Simulation summary

PBEsol ΔSCF on r2SCAN geometries gives Ge on C's site next to N on C's site in C (Fd-3m) (charge -1, atom: Ge with 1 N at 1.71 Å and 3 C at 1.78 to 1.84 Å, part of the defect) (remark: such values missed their lab check) a Ge 2p core-level shift with respect to Ge_C in the 0 charge state of -0.81 eV.
LC-ωPBE-D3(BJ)/SMD//B3LYP-D4 gives the aqueous reaction H2SO4 + Al(OH)2(NHAl(OH)2(H2O))(H2O) → S(O)2(OH)(OAl(OH)2(H2O)) + Al(OH)2(NH2)(H2O) (undissociated molecules at 1 mol/L in pure water, no explicit solvent) (remark: checked against only a few measurements) a Gibbs free energy of reaction at 25 °C of -89.8 kJ/mol.
ωB97M-V//ωB97X-D3(BJ) predicts that gaseous SiMe(vinyl) (name: methyl(vinyl)silicon) (remark: not checked against measurements) has an IP_vert of 8.17 eV, an adiabatic ionization potential of 7.72 eV, a vertical electron affinity of 0.43 eV, an adiabatic electron affinity EA_ad of 0.63 eV and a VDE of the anion of 0.75 eV.
rev-vdW-DF2//r2SCAN+rVV10 gives the reaction Mo(cht)(CO)3 → Mo(cht)(CO)2* + CO* (Mo(cht)(CO)3 = tricarbonyl(cycloheptatriene)molybdenum) at a full inhibitor layer of acetic acid (bound by AcOH → C2H3O2* + ½ H2; 7.4 per nm²), less one molecule per cell, on bare W(110) (1.48 nm² cell) (remark: not checked against measurements) a reaction energy with the products still adsorbed, referenced to the separated reactants of -0.35 eV.